Computed values

## Sc<sub>3</sub>PdGe<sub>3</sub> (C2/m, monoclinic), (001) surface, 12.3-Å-thick slab
HISS results
calculated electronic band gap: 0.00 eV

## Ca<sub>4</sub>LaSe<sub>5</sub> (I4/mmm, tetragonal), neutral missing selenium atom (next to 6 Ca), supercell of 30 atoms
DFT-LDA results
electronic density of states near the Fermi level (within about 0.4 eV): 0.227 states/eV per atom

## PtCu<sub>6</sub> (I4/mmm, tetragonal), (101) surface, 8.0-Å-thick slab
MEAM (force field) results
surface energy σ: 1.53 J m-2

## FePt2 (I41/amd), (001) surface, 17.2 Å film
HISS results
calculated electronic band gap: 0.00 eV

## AlB<sub>2</sub>P<sub>3</sub> (P6<sub>3</sub>mc, hexagonal), gallium incorporated on the boron sublattice (site 2 of 2), sublattice concentration 1/16
BEEF-vdW results
calculated largest energy gap near the Fermi level: 0.417 eV
calculated HOMO-LUMO gap: 0.417 eV

## PdAgS4 (P2/c), neutral Pd vacancy, 24-atom cell, from the pure elements
DFT (PBEsol) results
remark: doubtful: the cell's symmetry or starting geometry may have kept it from a lower structure
defect formation energy: 2.05 eV

## TiIn<sub>2</sub> (Cmmm, orthorhombic)
r²SCAN+SOC results
electronic density of states near the Fermi level (within about 0.2 eV): 0.467 states/eV per atom

## Ti<sub>2</sub>Al (Pnma, orthorhombic), (010) surface, 9.0-Å-thick slab
hybrid DFT (HSE06) results
vacuum work function: 4.46 eV

## Y<sub>3</sub>PtNi<sub>8</sub> (Cm, monoclinic), neutral missing yttrium atom (next to 12 Ni, 1 Pt and 3 Y), supercell size: 36 atoms, reference: pure elements
MS1 results
remark: doubtful: it includes the strain energy of another functional's geometry
defect formation energy: 2.81 eV

## vacancy-ordered double perovskite Rb<sub>2</sub>ZrCl<sub>6</sub>, (111) surface, 17.5-Å-thick slab
BEEF-vdW results
E<sub>vac</sub> − E<sub>CBM</sub>: 3.49 eV

## epsilon-Ti<sub>2</sub>N (P4<sub>2</sub>/mnm, tetragonal), hafnium incorporated on the titanium sublattice, dopant: Hf, 12.5%
r²SCAN+SOC results
electronic density of states near the Fermi level (within about 0.4 eV): 0.461 states/eV per atom

## ordered TiTa<sub>0.5</sub>Nb<sub>0.5</sub>C<sub>2</sub> (P4mm, tetragonal), (110) surface, 6.6-Å-thick slab
DFT (r2SCAN) results
vacuum work function: 3.73 eV

## YBr<sub>3</sub> (R-3, rhombohedral), free-standing 2D crystal, 2L
r²SCAN+D3(BJ) results
effective mass of electrons: 1.25 mₑ

## V<sub>4</sub>MoRh<sub>5</sub> (P4/mmm, tetragonal), niobium incorporated on the vanadium sublattice (site 2 of 2), dopant: Nb, 25%
hybrid DFT (HSE06) results
electronic density of states near the Fermi level (within about 0.4 eV): 0.723 states/eV per atom

## ordered Ba<sub>0.5</sub>Sr<sub>0.5</sub>Sn<sub>2</sub>O<sub>3</sub> (Amm2, orthorhombic)
hybrid DFT (HSE06) results
effective mass of electrons: 0.23 mₑ

## PtSTe (Pm)
r²SCAN-L results
electronic density of states near the Fermi level (within about 0.4 eV): 0.314 states/eV per atom

## HfPtNiZn (F-43m, cubic), neutral zinc on the platinum site, supercell size: 32 atoms, reference: pure elements
DFT (r2SCAN) results
defect formation energy: 1.64 eV

## Zn3SSeTe (Imm2)
PET-OMAD-S (machine-learned potential) results
remark: without LO-TO splitting
highest Γ-point phonon frequency: 277 1/cm

## CaAu<sub>10</sub>Ag<sub>2</sub> (P-1, triclinic), neutral gold on the silver site, supercell of 26 atoms
DFT (r2SCAN) results
electronic density of states near the Fermi level (within about 0.4 eV): 0.234 states/eV per atom

## CaMn<sub>2</sub>I<sub>6</sub> (C2/m, monoclinic)
BEEF-vdW results
net magnetic moment of the simulation cell (spin only): 30 μB
largest atomic spin magnetic moment: 4.397 μB

## SnO<sub>2</sub> (Fd-3m, cubic), (001) surface, 11.2-Å-thick slab
HSE06@PBE results
calculated electronic band gap: 2.65 eV
lab value: bulk SnO2 (tetragonal): band gap 3.6 eV (bulk value)

## NiAgZn4 (C2/m), (100) surface, 4.3 Å film
r²SCAN+rVV10 results
vacuum work function: 3.86 eV

## 15R-ZnS (R3m), Au substituting for Zn (site 4 of 5), 1 in 15
DFT (r2SCAN) results
unit cell dimension a: 3.808 Å
length of lattice vector c: 47.16 Å
average nearest-neighbor distance at the 4-coordinate dopant site: 2.454 Å
per-atom volume change ΔV/V<sub>0</sub>: 0.831 %

## Co (P6/mmm, hexagonal)
DFT (PBEsol) results
net magnetic moment μ: 1.62 μB/atom
lab value: Co (P63/mmc): saturation moment per atom 1.72 μB (bulk)

## BiSbTe2Se, sheet
DFT (PBEsol) results
effective mass of electrons: 0.10 mₑ

## Ta4CoP (P4/mcc), (101) surface, 5.7 Å film
hybrid DFT (HSE06) results
calculated electronic band gap: 0.00 eV

## Ba<sub>3</sub>Au<sub>2</sub>In<sub>7</sub> (C2/m, monoclinic), neutral missing barium atom (20-fold site), supercell size: 36 atoms, reference: pure elements
DFT (PBEsol) results
defect formation energy: 3.30 eV

## ordered Si<sub>0.5</sub>Ge<sub>0.125</sub>Sn<sub>0.375</sub> (Pmm2, orthorhombic), cobalt incorporated on the silicon sublattice (site 3 of 3), sublattice concentration 1/16
HISS results
electronic density of states near the Fermi level (within about 0.4 eV): 0.116 states/eV per atom

## Li<sub>4</sub>ScIn<sub>3</sub>Te<sub>8</sub> (C2/m, monoclinic)
DFT (PBEsol) results
ΔH<sub>f</sub>: -0.66 eV atom⁻¹

## Pt2Cu (Pnma), (001) surface, 8.1 Å film
hybrid DFT (HSE06) results
electronic density of states near the Fermi level (within about 0.2 eV): 0.575 states/eV per atom

## ordered GaTe<sub>0.5</sub>S<sub>0.5</sub> (Cm, monoclinic), neutral tellurium on the sulfur site (site 3 of 3), supercell size: 36 atoms, reference: pure elements
HSE06+D3(BJ) results
remark: doubtful: it includes the strain energy of another functional's geometry
defect formation energy: 0.75 eV

## Sn<sub>3</sub>SeTe<sub>2</sub> (P-3m1, trigonal), (11-20) surface, 4.4-Å-thick slab
WC results
ionization energy: 4.61 eV